Task: estimate the r²SCAN+rVV10 result for a surface Ti atom (bonded to 5 N, and to C of the adsorbate; 0.1 Å above the adsorbate-free surface's top heavy atom) beside the adsorbed product of the step AlMe3 → AlMe2* + Me* on pristine TiN (100) facet (coverage 0.86 per nm²) (remark: the program warned about the relaxation's electronic state; the product may have lower forms).
Answer: shortest Ti-N bond distance 2.11 angstrom, d_max(Ti–N) 2.28 angstrom and Ti(surface)-C(adsorbate) bond distance 2.16 angstrom